Calculated properties

1. substitutional Ti impurity at a lattice site 0.7 Å beneath the (111) surface of Mo: rev-vdW-DF2 height of the titanium atom over the uppermost atoms of the pristine surface -0.71 Å, Ti displacement from the ideal lattice site 0.02 Å, minimum Ti–Mo interatomic distance 2.66 Å, Ti Bader charge 0.84 e, maximum host-atom displacement 0.08 Å